Calculated properties

According to HSE06 ΔSCF on r²SCAN+rVV10 geometries, a surface Zr atom (bonded to 6 O, and to F of the adsorbate; 1.1 Å below the adsorbate-free surface's top heavy atom) beside intact adsorbed XeF2 on pristine monoclinic ZrO2(-111) (adsorption density 0.75 nm⁻²) (remark: its lab check passed, but had no case like this; its calibration, in a metal, may not carry over; at best metastable, as a reacted form is lower; less sure for a transition metal in a compound) has an EB(Zr 3d5/2) (adsorbate-free surface E_vac = 0, calibrated to one experimental line) of 187.10 eV.